DFT results

We ran DFT-r2SCAN on monoclinic PNbO₄ [C2/c] and found that its atomic volume is 14.4 Å3/atom.
When MgLi4P2 [Cmmm] is calculated with DFT (LDA), the atomic volume is 15.8 Å3/atom.
When trigonal VHf₃S₄Te₄ [P3m1] is calculated with r2SCAN+rVV10, the atomic volume is 25.7 Å3/atom.
When orthorhombic Sc₅AsTe₄ [Immm] is calculated with DFT (LDA), the atomic volume is 22.9 Å3/atom.